Relaxed structures from a DFT study of an O vacancy near the interface of GeO2 on Ge(111)

They can include metastable forms and reference structures, such as a clean host or a free molecule. Learned potentials proposed many of the starting structures, and made any amorphous part.

A periodic cell (Ge119H4O63, charge -1, net moment 1 μB), relaxed in r2SCAN:
186
Lattice="12.0419 0 0 -2.007 10.4286 0 0.332 0.7601 27.855" pbc="T T T"
Ge 4.232 0.224 0.782
Ge 6.214 3.688 0.829
Ge 4.14 7.226 0.87
Ge 11.951 0.308 0.972
Ge 2.117 3.626 0.955
Ge 0.015 7.166 0.966
Ge 10.129 3.764 1.139
Ge 8.174 0.242 1.167
Ge 8.201 7.285 1.21
Ge 0.059 9.57 1.481
Ge 4.182 2.533 1.647
Ge 2.118 6.029 1.597
Ge 6.128 6.036 1.639
Ge 0.094 2.579 1.843
Ge 4.118 9.481 1.787
Ge 8.127 2.58 1.861
Ge 10.138 6.049 1.981
Ge 8.119 9.543 2.051
Ge 4.169 2.55 4.141
Ge 2.123 6.035 4.097
Ge 6.149 6.029 4.144
Ge 0.117 9.551 4.061
Ge 4.139 9.519 4.236
Ge 0.13 2.576 4.28
Ge 8.141 2.601 4.298
Ge 10.166 6.043 4.391
Ge 8.156 9.536 4.442
Ge 2.15 1.404 5.01
Ge 4.124 4.879 4.96
Ge 2.096 8.354 4.968
Ge 6.141 1.408 5.058
Ge 10.149 1.456 5.128
Ge 0.165 4.891 5.083
Ge 8.114 4.912 5.123
Ge 6.116 8.323 5.077
Ge 10.203 8.389 5.111
Ge 4.131 4.877 7.434
Ge 2.156 1.411 7.492
Ge 6.165 1.426 7.507
Ge 0.172 4.889 7.529
Ge 6.133 8.342 7.532
Ge 2.121 8.359 7.458
Ge 10.163 1.458 7.561
Ge 8.142 4.912 7.578
Ge 10.189 8.386 7.573
Ge 8.162 0.244 8.331
Ge 0.121 0.289 8.345
Ge 4.165 0.252 8.283
Ge 6.11 3.746 8.331
Ge 4.113 7.173 8.307
Ge 2.162 3.723 8.362
Ge 10.181 3.779 8.369
Ge 0.141 7.197 8.355
Ge 8.145 7.231 8.397
Ge 2.179 10.707 10.722
Ge 0.141 0.307 10.795
Ge 2.191 3.706 10.843
Ge 6.095 3.739 10.784
Ge 10.21 3.774 10.827
Ge 0.15 7.2 10.804
Ge 4.133 7.165 10.775
Ge 6.181 10.675 10.789
Ge 8.137 7.235 10.881
Ge 8.144 2.607 11.475
Ge 0.164 9.549 11.47
Ge 4.156 9.485 11.54
Ge 0.162 2.605 11.709
Ge 2.135 6.042 11.681
Ge 6.109 6.025 11.702
Ge 10.166 6.1 11.676
Ge 8.184 9.561 11.714
Ge 4.172 2.529 11.752
Ge 0.209 10.068 13.831
Ge 8.166 2.654 13.879
Ge 4.238 9.485 13.988
Ge 10.17 6.168 14.149
Ge 3.823 2.174 14.235
Ge 0.424 2.456 14.183
Ge 6.048 5.918 14.208
Ge 2.11 6.092 14.176
Ge 8.215 9.579 14.231
Ge 2.061 8.56 14.629
Ge 6.226 1.381 14.709
Ge 10.204 1.589 14.696
Ge 10.444 8.614 14.724
Ge 8.175 4.895 14.811
Ge 3.961 4.584 14.946
Ge 0.081 4.87 14.853
Ge 6.211 8.274 14.89
O 6.835 0.754 16.313
H 8.265 4.726 16.327
O 9.852 2.177 16.372
O -1.055 8.995 16.495
O 1.852 9.033 16.528
Ge 0.337 10.389 16.566
O 3.614 4.444 16.726
O 6.39 8.255 16.707
Ge 0.155 5.298 17.285
O 3.857 7.283 17.273
O 6.102 5.574 17.687
O 1.074 6.714 17.81
Ge 5.521 7.225 17.807
Ge 2.322 7.88 17.834
O 9.203 10.561 17.775
Ge 10.129 1.474 17.927
Ge 6.959 1.255 17.954
O 6.195 2.829 18.025
O 10.636 5.73 18.028
O 1.085 4.027 18.135
Ge 2.826 3.968 18.176
Ge 10.215 9.142 18.31
O 0.021 10.173 18.461
O 8.558 1.139 18.645
O 3.2 2.303 18.585
Ge 6.68 4.322 18.758
O 4.002 10.516 18.83
O 10.939 2.731 18.858
O 8.412 4.254 18.916
O 8.329 7 19.194
Ge 9.44 5.624 19.269
O 3.414 4.987 19.499
O 5.672 7.757 19.473
O 2.368 8.44 19.481
Ge 2.482 1.055 19.567
Ge 3.075 9.898 20.143
Ge 7.234 7.829 20.278
O 7.717 9.507 20.328
O 1.03 1.394 20.448
Ge 11.71 2.49 20.399
O 6.043 4.382 20.392
O 1.761 10.954 20.623
Ge 4.388 4.644 20.899
O 9.985 5.59 20.912
O 0.256 3.969 21.096
O 10.405 1.791 21.337
O 4.044 9.593 21.546
O 0.461 6.701 21.672
Ge 7.904 10.589 21.686
O 3.782 3.274 21.81
Ge -0.612 5.299 21.853
O 7.167 7.064 21.851
O 4.45 6.021 21.964
O 0.233 9.502 22.547
O 9.258 9.905 22.564
O 6.42 10.632 22.593
Ge 5.823 6.607 22.877
Ge 0.814 7.882 22.896
Ge 3.892 9.027 23.192
H 11.042 5.006 23.279
O 2.504 7.965 23.277
O 2.011 1.797 23.38
Ge 3.303 2.972 23.457
H 6.581 10.971 23.487
O 5.231 8.026 23.697
Ge 0.029 10.568 23.927
O 6.335 5.376 24.041
O 2.702 4.444 24.187
O -0.118 7.45 24.316
Ge 9.161 9.758 24.284
O 3.976 10.34 24.351
O 4.602 2.39 24.492
O 8.692 8.111 24.532
O -1.338 10.202 24.925
O 8 10.903 24.915
O 1.294 10.309 25.108
Ge 4.776 0.802 25.248
O 9.965 3.11 25.741
Ge 2.893 5.051 25.814
Ge 6.154 5.447 25.795
Ge 0.414 6.774 25.821
O -0.143 5.119 25.887
O 9.219 5.769 25.872
O 2.147 6.627 25.925
Ge 8.467 7.322 26.056
Ge 10.142 1.478 26.346
O 4.499 5.488 26.29
O 6.766 7.007 26.307
Ge 10.349 4.61 26.578
O 5.162 0.986 26.922
O 6.841 4.25 26.886
O 2.33 3.959 27.048
O 11.693 1.333 27.143
O -0.148 7.806 27.089
O 8.734 0.979 27.245
H 4.461 8.134 27.207
O 8.923 8.403 27.33

A periodic cell (Ge119H4O63, charge -1, net moment 1 μB), relaxed in r2SCAN:
186
Lattice="12.0419 0 0 -2.007 10.4286 0 0.332 0.7601 27.855" pbc="T T T"
Ge 4.181 0.202 0.805
Ge 6.165 3.684 0.832
Ge 4.086 7.219 0.879
Ge 11.891 0.302 0.989
Ge 2.072 3.614 0.95
Ge -0.035 7.153 0.977
Ge 8.114 0.23 1.188
Ge 10.065 3.753 1.165
Ge 8.152 7.279 1.218
Ge 0 9.558 1.495
Ge 2.067 6.017 1.602
Ge 6.076 6.031 1.637
Ge 4.132 2.52 1.65
Ge 0.043 2.577 1.849
Ge 4.062 9.466 1.816
Ge 8.064 2.567 1.885
Ge 10.085 6.041 1.996
Ge 8.062 9.532 2.068
Ge 4.11 2.535 4.148
Ge 2.064 6.024 4.104
Ge 6.089 6.015 4.141
Ge 0.055 9.538 4.074
Ge 0.075 2.57 4.29
Ge 8.076 2.579 4.325
Ge 4.079 9.501 4.259
Ge 10.108 6.032 4.405
Ge 8.097 9.517 4.457
Ge 2.09 1.391 5.025
Ge 4.063 4.866 4.961
Ge 2.032 8.34 4.983
Ge 6.069 1.389 5.086
Ge 10.098 1.437 5.136
Ge 0.108 4.885 5.101
Ge 8.051 4.899 5.12
Ge 6.054 8.301 5.086
Ge 10.145 8.375 5.131
Ge 4.063 4.865 7.433
Ge 2.088 1.397 7.511
Ge 6.081 1.4 7.539
Ge 2.053 8.344 7.475
Ge 6.065 8.318 7.536
Ge 10.108 1.433 7.568
Ge 0.109 4.887 7.551
Ge 8.073 4.897 7.569
Ge 10.129 8.37 7.595
Ge 6.041 3.734 8.324
Ge 10.111 3.759 8.345
Ge 4.042 7.154 8.321
Ge 2.068 10.653 8.335
Ge 6.09 10.651 8.316
Ge 12.107 0.266 8.382
Ge 2.098 3.713 8.371
Ge 0.082 7.194 8.397
Ge 8.077 7.212 8.398
Ge 6.028 3.733 10.772
Ge 10.127 3.752 10.788
Ge 4.055 7.144 10.79
Ge 2.079 10.655 10.791
Ge 6.111 10.654 10.761
Ge 10.112 10.709 10.842
Ge 2.113 3.716 10.853
Ge 0.086 7.206 10.856
Ge 8.066 7.214 10.875
Ge 8.064 2.582 11.435
Ge 4.101 9.469 11.532
Ge 10.092 6.061 11.637
Ge 0.064 9.534 11.647
Ge 4.096 2.513 11.703
Ge 0.076 2.606 11.664
Ge 2.065 6.03 11.741
Ge 6.038 6.015 11.702
Ge 8.1 9.54 11.707
Ge 8.076 2.605 13.829
Ge 4.142 9.453 13.962
Ge 0.22 2.554 14.126
Ge 10.05 6.088 14.084
Ge 0.055 9.712 14.087
Ge 3.989 2.392 14.188
Ge 6.003 5.949 14.208
Ge 8.113 9.565 14.21
Ge 2.014 6.089 14.251
Ge 6.194 1.325 14.722
Ge 10.083 1.57 14.665
Ge 8.078 4.833 14.785
Ge 2.056 8.527 14.809
Ge -0.048 4.885 14.916
Ge 6.118 8.302 14.901
Ge 10.175 8.413 14.884
Ge 3.937 4.706 14.982
Ge 2.034 1.397 15.38
O 6.82 0.775 16.33
O 9.741 2.195 16.328
H 8.225 4.656 16.292
O 2.237 9.05 16.54
O 3.816 4.294 16.734
O 10.416 8.225 16.659
O 6.345 8.284 16.707
Ge 0.171 5.275 17.358
O 1.189 6.702 17.392
O 3.942 7.013 17.397
O 9.05 10.478 17.478
O 6.32 5.587 17.707
Ge 10.09 1.455 17.849
Ge 5.606 7.182 17.837
Ge 2.433 7.826 17.762
Ge 6.941 1.221 17.989
Ge 10.272 9.304 18.05
O 6.242 2.821 18.118
O 1.2 4.032 18.113
Ge 2.931 3.874 18.153
O -0.16 10.112 18.215
O 3.224 2.189 18.505
O 10.964 5.769 18.509
O 8.563 1.129 18.644
O 11.024 2.644 18.732
Ge 6.8 4.313 18.796
O 8.54 4.294 18.908
O 4.049 10.456 18.881
Ge 2.384 0.912 19.344
O 8.579 7.106 19.332
O 2.413 8.301 19.44
O 3.536 4.845 19.502
Ge 9.534 5.625 19.454
O 5.804 7.729 19.49
Ge 3.006 9.811 20.096
O 1.017 1.34 20.34
Ge 11.743 2.475 20.313
Ge 7.343 7.87 20.315
O 7.769 9.563 20.315
O 6.182 4.415 20.435
O 1.609 10.782 20.456
Ge 4.504 4.586 20.916
O 0.29 3.963 20.988
O 9.918 5.433 21.14
O 10.412 1.853 21.272
O 3.917 9.596 21.56
O 0.407 6.669 21.694
Ge 7.903 10.664 21.664
O 3.958 3.219 21.868
Ge -0.567 5.197 21.91
O 4.499 6.002 21.934
O 7.216 7.124 21.894
O 6.393 10.704 22.527
O 0.202 9.465 22.576
O 9.233 9.983 22.578
Ge 5.844 6.626 22.864
Ge 0.768 7.841 22.923
Ge 3.826 8.993 23.19
O 2.057 1.782 23.348
O 2.46 7.906 23.314
H 11.276 4.81 23.353
H 6.525 11.02 23.433
Ge 3.356 2.947 23.476
O 5.204 8.031 23.67
Ge 0.013 10.564 23.93
O 6.341 5.398 24.044
O 2.718 4.422 24.181
O -0.169 7.398 24.338
Ge 9.129 9.8 24.293
O 3.932 10.3 24.359
O 8.683 8.146 24.539
O 4.596 2.372 24.583
O -1.37 10.256 24.927
O 7.943 10.914 24.931
O 1.257 10.291 25.131
Ge 4.752 0.759 25.282
O 9.887 3.113 25.77
Ge 2.886 5.036 25.809
Ge 6.141 5.466 25.794
Ge 0.375 6.739 25.845
O 9.204 5.795 25.873
O 2.109 6.595 25.937
O -0.177 5.084 25.954
Ge 8.449 7.347 26.056
O 4.483 5.507 26.283
O 6.748 7.027 26.312
Ge 10.072 1.48 26.367
Ge 10.287 4.609 26.604
O 6.82 4.267 26.894
O 5.143 0.901 26.961
O 2.333 3.937 27.045
O -0.181 7.792 27.099
O 11.623 1.337 27.166
H 4.405 8.138 27.217
O 8.669 0.968 27.266
O 8.896 8.412 27.348

A periodic cell (Ge119H4O63), relaxed in r2SCAN:
186
Lattice="12.0419 0 0 -2.007 10.4286 0 0.332 0.7601 27.855" pbc="T T T"
Ge 4.205 0.212 0.787
Ge 6.181 3.686 0.812
Ge 2.089 3.616 0.947
Ge 4.097 7.216 0.875
Ge 11.908 0.299 0.988
Ge -0.029 7.149 0.981
Ge 10.089 3.752 1.145
Ge 8.129 0.23 1.179
Ge 8.166 7.277 1.22
Ge 0.019 9.556 1.473
Ge 4.149 2.523 1.639
Ge 2.077 6.015 1.599
Ge 6.089 6.027 1.627
Ge 0.06 2.573 1.838
Ge 4.076 9.464 1.801
Ge 8.083 2.571 1.859
Ge 10.092 6.03 1.998
Ge 8.074 9.53 2.061
Ge 4.118 2.526 4.131
Ge 2.069 6.011 4.1
Ge 6.094 6.002 4.133
Ge 0.064 9.524 4.054
Ge 4.085 9.49 4.245
Ge 0.082 2.553 4.275
Ge 8.084 2.572 4.297
Ge 10.107 6.011 4.407
Ge 8.1 9.506 4.449
Ge 2.1 1.376 5
Ge 4.069 4.851 4.953
Ge 2.039 8.329 4.97
Ge 6.081 1.381 5.056
Ge 10.097 1.428 5.115
Ge 0.111 4.862 5.086
Ge 8.047 4.879 5.125
Ge 6.059 8.288 5.074
Ge 10.149 8.36 5.111
Ge 4.063 4.843 7.427
Ge 2.094 1.372 7.482
Ge 6.091 1.387 7.503
Ge 10.095 1.415 7.546
Ge 0.105 4.845 7.532
Ge 2.056 8.323 7.462
Ge 6.064 8.296 7.524
Ge 8.058 4.868 7.581
Ge 10.125 8.343 7.571
Ge 12.099 0.25 8.326
Ge 6.02 3.699 8.344
Ge 10.102 3.733 8.345
Ge 4.043 7.133 8.308
Ge 0.078 7.151 8.35
Ge 2.087 10.645 8.295
Ge 6.082 10.629 8.301
Ge 2.101 3.679 8.353
Ge 8.075 7.188 8.387
Ge 2.114 10.641 10.746
Ge 6.093 10.626 10.748
Ge 2.115 3.679 10.838
Ge 5.997 3.688 10.809
Ge 10.104 3.731 10.794
Ge 0.074 7.135 10.794
Ge 4.057 7.115 10.777
Ge 10.089 10.681 10.773
Ge 8.056 7.18 10.865
Ge 8.044 2.545 11.447
Ge 0.078 9.494 11.43
Ge 4.094 9.43 11.549
Ge 0.073 2.571 11.616
Ge 2.063 5.994 11.702
Ge 6.027 5.982 11.706
Ge 10.081 6.039 11.656
Ge 8.09 9.518 11.659
Ge 4.05 2.454 11.776
Ge 8.01 2.583 13.842
Ge 0.069 9.493 13.812
Ge 4.133 9.386 13.991
Ge 0.064 2.561 14.076
Ge 10.038 6.022 14.119
Ge 8.108 9.532 14.143
Ge 5.996 5.919 14.208
Ge 2.012 6.014 14.198
Ge 4.008 2.357 14.339
Ge 9.995 1.521 14.68
Ge 6.193 1.239 14.787
Ge 8.05 4.795 14.826
Ge 2.033 8.423 14.773
Ge 10.185 8.384 14.779
Ge 6.145 8.275 14.9
Ge 1.865 1.18 15.003
Ge 3.93 4.71 15.048
Ge -0.031 4.875 14.96
O 9.804 2.236 16.326
H 8.201 4.618 16.33
O 6.872 0.689 16.356
O -1.376 8.671 16.491
O 1.891 8.9 16.511
O 6.532 8.28 16.664
O 3.815 4.449 16.808
Ge -1.083 10.341 17.027
O 4.05 7.352 17.247
Ge 0.227 5.223 17.403
O 6.266 5.638 17.704
O 1.544 6.362 17.666
O 9.337 10.695 17.673
Ge 5.685 7.286 17.827
Ge 2.45 7.827 17.78
Ge 10.201 1.566 17.877
O 6.41 2.882 17.95
Ge 7.05 1.256 17.986
O 1.175 3.831 18.02
Ge 2.912 3.971 18.206
O 10.947 5.854 18.368
O 0.022 10.195 18.39
O 8.678 1.103 18.604
O 3.353 2.308 18.552
O 10.968 2.82 18.819
Ge 6.817 4.364 18.76
O 8.552 4.394 18.911
O 4.101 10.577 18.916
O 8.59 7.186 19.275
Ge 9.565 5.735 19.41
O 2.452 8.398 19.419
Ge 2.533 1.055 19.461
O 3.448 4.976 19.549
O 5.854 7.835 19.472
Ge 3.094 9.87 20.122
Ge 11.803 2.579 20.344
Ge 7.404 7.957 20.302
O 7.81 9.646 20.334
O 1.134 1.519 20.378
O 6.122 4.351 20.366
O 1.741 10.882 20.555
Ge 4.482 4.641 20.912
O 0.342 4.094 20.962
O 9.985 5.568 21.084
O 10.523 1.912 21.332
O 4.025 9.57 21.552
O 0.478 6.764 21.693
Ge 7.98 10.724 21.69
O 3.908 3.281 21.853
Ge -0.522 5.314 21.892
O 4.559 6.055 21.922
O 7.263 7.152 21.857
O 6.46 10.792 22.536
O 0.265 9.539 22.603
O 9.292 10 22.597
Ge 5.906 6.672 22.854
Ge 0.83 7.916 22.942
Ge 3.897 9.033 23.205
H 11.278 4.912 23.323
O 2.519 7.966 23.35
H 8.595 0.668 23.447
O 2.055 1.836 23.394
Ge 3.358 2.997 23.48
O 5.275 8.071 23.681
O 6.387 5.436 24.034
Ge 0.043 10.615 23.969
O 2.738 4.479 24.183
O -0.12 7.448 24.341
Ge 9.174 9.806 24.308
O 3.979 10.362 24.349
O 8.725 8.15 24.544
O 4.626 2.424 24.558
O 7.975 10.91 24.939
O -1.333 10.263 24.963
O 1.296 10.352 25.164
Ge 4.795 0.817 25.273
O 9.91 3.116 25.763
Ge 2.91 5.071 25.816
Ge 6.167 5.488 25.782
Ge 0.396 6.757 25.841
O -0.156 5.099 25.916
O 9.217 5.796 25.878
O 2.128 6.625 25.976
Ge 8.477 7.356 26.06
O 4.511 5.537 26.279
O 6.776 7.04 26.324
Ge 10.093 1.485 26.365
Ge 10.319 4.615 26.584
O 6.832 4.275 26.878
O 5.19 0.967 26.954
O 2.358 3.957 27.041
O -0.193 7.774 27.113
O 11.641 1.349 27.173
H 4.413 8.132 27.214
O 8.688 0.972 27.262
O 8.922 8.417 27.358

A periodic cell (Ge119H4O63, charge +1, net moment 1 μB), relaxed in r2SCAN:
186
Lattice="12.0419 0 0 -2.007 10.4286 0 0.332 0.7601 27.855" pbc="T T T"
Ge 4.228 0.238 0.777
Ge 6.214 3.695 0.835
Ge 4.137 7.238 0.858
Ge 11.947 0.326 0.975
Ge 2.111 3.639 0.951
Ge 0.013 7.18 0.957
Ge 10.127 3.779 1.131
Ge 8.173 0.256 1.162
Ge 8.198 7.297 1.202
Ge 0.053 9.585 1.467
Ge 4.177 2.547 1.636
Ge 2.116 6.043 1.581
Ge 6.124 6.051 1.621
Ge 0.088 2.6 1.843
Ge 4.117 9.493 1.77
Ge 8.132 2.594 1.855
Ge 10.136 6.063 1.968
Ge 8.116 9.554 2.043
Ge 0.112 9.571 4.043
Ge 4.166 2.568 4.127
Ge 6.143 6.05 4.125
Ge 2.12 6.053 4.079
Ge 4.137 9.536 4.217
Ge 0.125 2.603 4.28
Ge 8.143 2.619 4.289
Ge 10.16 6.066 4.379
Ge 8.152 9.554 4.433
Ge 4.12 4.898 4.938
Ge 2.092 8.371 4.937
Ge 2.145 1.425 4.99
Ge 6.142 1.427 5.032
Ge 10.149 1.473 5.116
Ge 0.158 4.923 5.075
Ge 8.108 4.934 5.097
Ge 6.111 8.342 5.058
Ge 10.199 8.41 5.095
Ge 4.126 4.9 7.409
Ge 2.122 8.375 7.423
Ge 2.151 1.434 7.469
Ge 6.17 1.446 7.476
Ge 10.163 1.479 7.549
Ge 0.161 4.93 7.529
Ge 6.128 8.365 7.511
Ge 8.131 4.941 7.551
Ge 10.181 8.414 7.56
Ge 4.168 0.268 8.223
Ge 0.124 0.314 8.335
Ge 8.161 0.265 8.31
Ge 2.152 3.75 8.327
Ge 6.106 3.765 8.295
Ge 10.167 3.805 8.332
Ge 0.14 7.25 8.349
Ge 4.11 7.193 8.282
Ge 8.136 7.256 8.375
Ge 2.205 10.713 10.649
Ge 6.117 3.775 10.746
Ge 4.139 7.176 10.749
Ge 0.135 0.337 10.792
Ge 2.178 3.745 10.803
Ge 10.183 3.815 10.789
Ge 0.16 7.258 10.816
Ge 6.184 10.691 10.768
Ge 8.132 7.263 10.858
Ge 8.143 2.619 11.466
Ge 4.164 9.492 11.517
Ge 0.189 9.632 11.473
Ge 4.174 2.539 11.628
Ge 0.144 2.65 11.649
Ge 10.169 6.138 11.637
Ge 6.111 6.041 11.689
Ge 2.139 6.072 11.667
Ge 8.182 9.583 11.703
Ge 8.141 2.705 13.869
Ge 0.416 10.115 13.86
Ge 4.306 9.447 13.963
Ge 3.911 2.107 14.058
Ge 0.19 2.635 14.111
Ge 10.174 6.242 14.093
Ge 6.034 5.861 14.188
Ge 2.075 6.102 14.158
Ge 8.207 9.585 14.215
Ge 6.287 1.317 14.716
Ge 2.173 8.548 14.73
Ge 10.126 1.573 14.755
Ge 8.203 4.943 14.832
Ge 10.475 8.715 14.766
Ge 0.042 4.965 14.915
Ge 6.24 8.224 14.921
Ge 3.879 4.542 14.965
O 6.827 0.715 16.328
H 8.305 4.773 16.345
O 9.805 2.163 16.415
O -1.066 8.918 16.552
O 1.884 8.984 16.602
O 3.614 4.353 16.721
O 6.406 8.223 16.722
Ge 0.325 10.255 16.668
O 3.88 7.239 17.295
Ge 0.143 5.291 17.353
O 6.113 5.541 17.69
O 9.173 10.531 17.747
Ge 5.547 7.191 17.838
O 1.101 6.679 17.852
Ge 2.365 7.824 17.917
Ge 6.942 1.222 17.978
Ge 10.105 1.45 17.97
O 6.204 2.806 18.002
O 1.081 3.98 18.108
O 10.637 5.729 18.085
Ge 2.82 3.921 18.195
Ge 10.138 9.139 18.397
O 0.029 10.129 18.509
O 3.176 2.245 18.561
O 8.537 1.088 18.673
Ge 6.681 4.287 18.771
O 3.951 10.486 18.814
O 10.946 2.697 18.868
O 8.415 4.229 18.912
O 8.338 6.983 19.225
Ge 9.429 5.592 19.325
O 3.426 4.953 19.485
O 5.689 7.749 19.488
O 2.393 8.401 19.548
Ge 2.489 1.032 19.613
Ge 3.093 9.879 20.185
Ge 7.243 7.815 20.319
O 1.011 1.355 20.445
Ge 11.704 2.474 20.427
O 6.033 4.331 20.394
O 7.744 9.489 20.354
O 1.775 10.938 20.651
Ge 4.384 4.617 20.913
O 9.97 5.529 20.961
O 0.266 3.964 21.075
O 10.386 1.78 21.338
O 4.085 9.605 21.567
O 0.438 6.697 21.663
Ge 7.914 10.574 21.723
O 3.741 3.257 21.801
Ge -0.599 5.277 21.881
O 4.457 6.009 21.948
O 7.168 7.033 21.873
O 0.224 9.499 22.543
O 9.285 9.918 22.585
O 6.429 10.601 22.62
Ge 5.816 6.582 22.896
Ge 0.809 7.88 22.887
O 2.507 7.958 23.229
Ge 3.898 9.017 23.211
H 11.091 4.959 23.309
O 1.997 1.784 23.385
Ge 3.29 2.957 23.465
H 6.584 10.939 23.516
O 5.226 8.001 23.712
Ge 0.026 10.554 23.937
O 6.316 5.346 24.052
O 2.707 4.438 24.188
O -0.114 7.445 24.309
Ge 9.171 9.753 24.308
O 3.988 10.321 24.374
O 4.606 2.373 24.472
O 8.676 8.112 24.53
O 8.011 10.907 24.922
O -1.325 10.18 24.952
O 1.306 10.29 25.099
Ge 4.778 0.795 25.247
O 9.97 3.119 25.736
Ge 2.89 5.049 25.815
Ge 6.149 5.432 25.807
Ge 0.422 6.782 25.818
O -0.139 5.128 25.889
O 9.215 5.771 25.868
O 2.156 6.632 25.914
Ge 8.456 7.319 26.053
Ge 10.146 1.491 26.346
O 4.496 5.461 26.313
O 6.756 6.997 26.31
Ge 10.351 4.619 26.569
O 5.152 1.003 26.922
O 6.849 4.245 26.901
O 2.31 3.966 27.052
O -0.14 7.818 27.083
O 8.737 0.994 27.246
O 11.696 1.352 27.15
H 4.456 8.142 27.195
O 8.917 8.405 27.324

A periodic cell (Ge119H4O63, charge +2), relaxed in r2SCAN:
186
Lattice="12.0419 0 0 -2.007 10.4286 0 0.332 0.7601 27.855" pbc="T T T"
Ge 4.231 0.24 0.771
Ge 6.218 3.695 0.835
Ge 2.112 3.639 0.948
Ge 4.14 7.239 0.856
Ge 11.947 0.329 0.973
Ge 0.015 7.181 0.956
Ge 10.129 3.781 1.127
Ge 8.175 0.259 1.16
Ge 8.2 7.299 1.2
Ge 0.055 9.587 1.458
Ge 4.179 2.549 1.631
Ge 2.119 6.043 1.576
Ge 6.129 6.051 1.617
Ge 0.089 2.603 1.84
Ge 4.119 9.494 1.764
Ge 8.137 2.596 1.853
Ge 10.137 6.062 1.966
Ge 8.117 9.555 2.041
Ge 0.112 9.573 4.032
Ge 4.167 2.569 4.118
Ge 2.122 6.057 4.074
Ge 6.144 6.054 4.12
Ge 4.138 9.539 4.21
Ge 0.124 2.609 4.277
Ge 8.144 2.62 4.285
Ge 10.158 6.068 4.378
Ge 8.151 9.557 4.43
Ge 4.123 4.899 4.93
Ge 2.093 8.374 4.928
Ge 2.146 1.427 4.978
Ge 6.142 1.429 5.025
Ge 10.15 1.476 5.11
Ge 0.158 4.931 5.068
Ge 8.109 4.933 5.093
Ge 6.112 8.344 5.053
Ge 10.2 8.412 5.086
Ge 4.128 4.904 7.401
Ge 2.123 8.38 7.413
Ge 2.15 1.437 7.455
Ge 6.169 1.448 7.467
Ge 10.159 1.481 7.544
Ge 0.16 4.944 7.528
Ge 6.125 8.369 7.505
Ge 8.127 4.945 7.551
Ge 10.177 8.416 7.552
Ge 4.167 0.271 8.211
Ge 0.124 0.315 8.318
Ge 8.159 0.268 8.304
Ge 2.154 3.755 8.307
Ge 6.106 3.763 8.292
Ge 10.17 3.807 8.32
Ge 4.11 7.196 8.275
Ge 0.141 7.265 8.348
Ge 8.135 7.259 8.368
Ge 2.202 10.717 10.636
Ge 6.11 3.781 10.747
Ge 4.134 7.179 10.741
Ge 0.126 0.337 10.776
Ge 2.18 3.761 10.78
Ge 10.165 3.834 10.781
Ge 0.154 7.279 10.825
Ge 6.176 10.697 10.76
Ge 8.121 7.268 10.852
Ge 8.142 2.621 11.471
Ge 4.161 9.495 11.512
Ge 0.187 9.659 11.483
Ge 4.167 2.541 11.616
Ge 0.149 2.654 11.602
Ge 10.166 6.151 11.636
Ge 6.105 6.046 11.69
Ge 2.137 6.08 11.662
Ge 8.176 9.587 11.695
Ge 8.141 2.719 13.873
Ge 0.416 10.146 13.883
Ge 3.899 2.109 14.041
Ge 0.128 2.674 14.047
Ge 4.299 9.442 13.956
Ge 10.165 6.244 14.088
Ge 6.015 5.849 14.184
Ge 2.067 6.105 14.15
Ge 8.191 9.566 14.202
Ge 6.306 1.306 14.731
Ge 10.132 1.544 14.776
Ge 2.177 8.546 14.75
Ge 10.462 8.704 14.796
Ge 0.049 4.968 14.934
Ge 8.202 4.952 14.85
Ge 6.231 8.213 14.942
Ge 3.867 4.545 14.98
O 6.835 0.707 16.338
O 9.809 2.153 16.42
H 8.293 4.782 16.363
O -1.084 8.884 16.573
O 1.887 8.985 16.613
O 3.608 4.356 16.726
O 6.411 8.214 16.732
Ge 0.306 10.213 16.68
O 3.887 7.245 17.298
Ge 0.14 5.285 17.375
O 6.11 5.535 17.694
O 9.164 10.523 17.75
O 1.106 6.681 17.82
Ge 5.551 7.183 17.855
Ge 2.373 7.819 17.931
Ge 6.936 1.216 17.993
Ge 10.101 1.449 17.987
O 6.204 2.801 17.999
O 1.085 3.978 18.118
O 10.637 5.733 18.091
Ge 2.825 3.918 18.209
Ge 10.116 9.147 18.445
O 3.173 2.236 18.544
O 0.029 10.128 18.509
O 8.533 1.085 18.682
Ge 6.68 4.28 18.779
O 3.943 10.473 18.812
O 10.952 2.697 18.865
O 8.416 4.229 18.902
O 8.343 6.985 19.227
Ge 9.427 5.588 19.335
O 3.439 4.952 19.488
O 5.694 7.749 19.498
Ge 2.493 1.033 19.616
O 2.385 8.395 19.558
Ge 3.093 9.873 20.196
Ge 7.249 7.814 20.331
O 1.006 1.348 20.433
Ge 11.705 2.475 20.432
O 6.037 4.32 20.4
O 7.756 9.486 20.356
O 1.777 10.939 20.651
Ge 4.389 4.614 20.925
O 9.97 5.517 20.967
O 0.27 3.966 21.071
O 10.382 1.778 21.328
O 4.089 9.601 21.572
O 0.435 6.697 21.663
Ge 7.919 10.574 21.73
O 3.733 3.254 21.8
Ge -0.595 5.275 21.888
O 7.177 7.027 21.879
O 4.467 6.009 21.95
O 0.232 9.498 22.546
O 9.293 9.924 22.588
O 6.429 10.595 22.618
Ge 5.823 6.581 22.905
Ge 0.812 7.877 22.889
O 2.513 7.95 23.227
Ge 3.901 9.012 23.218
H 11.097 4.95 23.315
O 1.996 1.779 23.385
Ge 3.289 2.953 23.468
H 6.578 10.935 23.515
O 5.232 8 23.716
Ge 0.03 10.55 23.942
O 6.323 5.343 24.057
O 2.71 4.438 24.189
O -0.11 7.44 24.31
Ge 9.176 9.753 24.311
O 3.993 10.319 24.376
O 4.609 2.371 24.47
O 8.669 8.114 24.529
O 8.017 10.911 24.92
O -1.32 10.171 24.957
O 1.31 10.288 25.103
Ge 4.782 0.794 25.246
O 9.969 3.121 25.738
Ge 2.896 5.047 25.816
Ge 6.154 5.429 25.812
Ge 0.428 6.779 25.819
O -0.132 5.125 25.893
O 9.22 5.774 25.865
O 2.162 6.63 25.92
Ge 8.458 7.32 26.052
Ge 10.15 1.493 26.343
O 4.502 5.452 26.321
O 6.76 6.993 26.32
Ge 10.354 4.621 26.564
O 5.157 1.007 26.921
O 6.858 4.244 26.906
O 2.312 3.964 27.053
O -0.137 7.813 27.086
O 8.745 0.99 27.247
O 11.7 1.357 27.151
H 4.461 8.138 27.193
O 8.923 8.404 27.325
